Calculated properties

According to r2SCAN meta-GGA, K₂BaO₂ [P-3m1] has a formation energy of -1.77 eV/atom.